{"formula": "β-trigermanium tetranitride", "xc": "PBE+D3(BJ)", "energy relative to the I-43d phase [meV per atom]": -32.82}
{"formula": "gamma-trisilicon tetranitride", "xc": "r2SCAN+D4", "remark": "doubtful: it includes the strain energy of another functional's geometry", "energy relative to the I-43d phase [meV per atom]": 53.19}
{"formula": "elemental gallium-I", "xc": "WC", "remark": "doubtful: it includes the strain energy of another functional's geometry", "energy relative to the I-43d phase [meV per atom]": -8.97}